DFT (PBEsol) run on Y2IrPd3 [R-3m], at 4 GPa finished: volume = 18 Å³/atom